[LDA] SrAgCuSi2 in I-4m2, Cd substituting for Ag, 1 in 5: density of states within about 0.4 eV of the Fermi level = 0.304 states/eV per atom
[WC] tetragonal SrPdRuGe₂ in I4̄m2, No. 119, neutral vacant ruthenium site (Va_Ru), 25-atom simulation cell: density of states within about 0.4 eV of the Fermi level = 0.424 states/eV per atom
[AM05] FeB-type titanium monosilicide, antimony at the titanium position (Sb_Ti), 1/16 substitution: density of states within about 0.4 eV of the Fermi level = 0.488 states/eV per atom
[r2SCAN+D4] orthorhombic In₄NAs₃ in Amm2, No. 38, neutral vacant indium site (Va_In) (next to 2 N), 32-atom simulation cell: density of states within about 0.4 eV of the Fermi level = 0.350 states/eV per atom
[HSEsol] tetragonal Au₂AgAl in P4/mmm, No. 123: density of states within about 0.4 eV of the Fermi level = 0.248 states/eV per atom
[OFR2] TaWS2Te2 in P3m1, As substituting for Te (site 2 of 4), 1 in 12 (remark: doubtful: the average over energy may be far from the value at the Fermi level itself, and can even change the other way): density of states within about 0.4 eV of the Fermi level = 0.513 states/eV per atom
[HSE06] trigonal TiMo₂RuN₄ in P3̄m1, No. 164, carbon at the nitrogen position (C_N) (next to 3 Mo and 3 Ti), 1/16 substitution (remark: doubtful: the cells may differ in a second way, such as a distortion that only some of them made, so their differences needn't come from the stated change): density of states within about 0.4 eV of the Fermi level = 0.403 states/eV per atom
[BEEF-vdW] cubic ordered Hf₀.₅Zr₀.₅Cr₂ in F4̄3m, No. 216, vanadium at the chromium position, 1/16 substitution: density of states within about 0.4 eV of the Fermi level = 0.882 states/eV per atom
[r²SCAN] tetragonal USiS in P4/nmm, No. 129, neutral vacant sulfur site (Va_S), 24-atom simulation cell: density of states within about 0.4 eV of the Fermi level = 0.895 states/eV per atom, spin polarisation near the Fermi level = 56.76 %, net spin moment of the cell = 17.2 μB, largest spin moment on one atom = 2.170 μB
[HSE06] tetragonal La₂Ir₄NiGe₃ in P4̄m2, No. 115, gold at the iridium position (Au_Ir) (site 1 of 3), 1/12 substitution: density of states within about 0.4 eV of the Fermi level = 0.476 states/eV per atom
[HSE06] Zr2TaC2 in C2/c: density of states within about 0.4 eV of the Fermi level = 0.299 states/eV per atom
[optPBE-vdW] Ti7Al in Fm-3m: density of states within about 0.4 eV of the Fermi level = 1.525 states/eV per atom
[r²SCAN] tetragonal V₃WMo₄ in P4/mmm, No. 123, neutral vacant vanadium site (Va_V) (site 2 of 3), 32-atom simulation cell: density of states within about 0.4 eV of the Fermi level = 0.727 states/eV per atom
[PBEsol] tetragonal Ca₂Pd₃AuAs₄ in P4̄m2, No. 115 (remark: doubtful: it relaxed to a cell whose proportions differ from the given one's by over 8%): density of states within about 0.4 eV of the Fermi level = 0.352 states/eV per atom
[PBEsol] A15 V3Sn in Pm-3n, Mo substituting for V, 16.7% Mo: density of states within about 0.4 eV of the Fermi level = 1.182 states/eV per atom
[r²SCAN] orthorhombic CeCoIrB₂C in F222, No. 22 (remark: doubtful): density of states within about 0.4 eV of the Fermi level = 0.879 states/eV per atom
[r²SCAN] cubic ZrFeCo₄ in F4̄3m, No. 216: density of states within about 0.4 eV of the Fermi level = 0.920 states/eV per atom, spin polarisation near the Fermi level = -56.78 %, largest spin moment on one atom = 3.107 μB
[HSE06] rhombohedral Ba₂Pt₆GaGe in R3̄m, No. 166, neutral antisite germanium on the platinum sublattice (Ge_Pt), 30-atom simulation cell: density of states within about 0.4 eV of the Fermi level = 0.317 states/eV per atom
[r2SCAN+rVV10] monoclinic Ti₆PtNiSi₈ in Pm, No. 6, neutral vacant titanium site (Va_Ti) (site 6 of 6), 32-atom simulation cell: density of states within about 0.4 eV of the Fermi level = 0.543 states/eV per atom
[PBEsol] tetragonal Pd₆AuAg in P4/mmm, No. 123, neutral antisite silver on the gold sublattice (Ag_Au), 32-atom simulation cell: density of states within about 0.4 eV of the Fermi level = 1.130 states/eV per atom
[r²SCAN] Pt3Cu2 in R-3m, neutral Cu vacancy, 35-atom cell: density of states within about 0.4 eV of the Fermi level = 0.820 states/eV per atom
[HSE06] tetragonal CaZn₂Si₂ in I4/mmm, No. 139, arsenic at the silicon position (As_Si), 1/10 substitution: density of states within about 0.4 eV of the Fermi level = 0.220 states/eV per atom
[r2SCAN+rVV10] rhombohedral MnFe₅Ni in R3m, No. 160, cobalt at the iron position (Co_Fe) (site 4 of 5), with 5% cobalt: density of states within about 0.4 eV of the Fermi level = 0.820 states/eV per atom, spin polarisation near the Fermi level = -61.00 %, net spin moment of the cell = 71.83 μB, largest spin moment on one atom = 3.380 μB
[r²SCAN] monoclinic MgLa₂Y in C2/m, No. 12: density of states within about 0.4 eV of the Fermi level = 1.183 states/eV per atom
[SG4] Nb6PtAg in Pm-3, Li substituting for Ag, 1 in 4: density of states within about 0.4 eV of the Fermi level = 1.017 states/eV per atom
[OFR2] orthorhombic Zr₃AlN in Cmcm, No. 63, hafnium at the zirconium position (Hf_Zr) (14-fold site), with 8.33% hafnium: density of states within about 0.4 eV of the Fermi level = 0.586 states/eV per atom
[HISS] cubic V₇Ru in Im3̄m, No. 229, neutral vacant ruthenium site (Va_Ru), 32-atom simulation cell: density of states within about 0.4 eV of the Fermi level = 0.856 states/eV per atom
[HSE06] Zr3CN in R3m, neutral C vacancy, 35-atom cell (remark: doubtful: the average over energy may be far from the value at the Fermi level itself, and can even change the other way): density of states within about 0.4 eV of the Fermi level = 0.456 states/eV per atom
[PBEsol] tetragonal Pd₉NiSn₂ in P4/mmm, No. 123 (remark: not the ground state; doubtful): density of states within about 0.4 eV of the Fermi level = 1.062 states/eV per atom, shear modulus (Hill average) = 52.13 GPa, Young's modulus (Hill average) = 143.1 GPa, elastic constant C11 = 224.8 GPa, elastic constant C12 = 167.3 GPa, elastic constant C13 = 169.4 GPa
[HSE06] trigonal Ta₅MoN₆ in P31m, No. 157: density of states within about 0.4 eV of the Fermi level = 0.213 states/eV per atom
[OFR2] triclinic In₆CN₂ in P1̄, No. 2: density of states within about 0.4 eV of the Fermi level = 0.232 states/eV per atom
[r2SCAN+D3(BJ)] tetragonal Zr₂IrPt₃Si₄ in P4̄m2, No. 115, neutral native silicon interstitial (Siᵢ), 40-atom simulation cell: density of states within about 0.4 eV of the Fermi level = 0.253 states/eV per atom